First-principles data

With r2SCAN, we obtain for an O atom (bonded to 2 In and 2 Ga; 3.98 Å from the defect) at interstitial H (charge -1; as H on metal; nearest metals Ga at 1.6 Å, In at 2.1 Å, In at 2.7 Å, Zn at 3.3 Å and In at 3.4 Å) in amorphous-phase InGaZnO4 (remark: not checked against measurements; a learned potential made the glass; usually not the lowest form at this charge; without the cell's charged background, about 0.2 eV higher per unit of positive charge; with the core hole its sign may differ) an initial-state O 1s binding-energy shift (relative to its element's mean in the defect-free film) of -0.13 eV and an initial-state O 1s binding-energy shift (relative to the same atom without the defect) of 0.07 eV.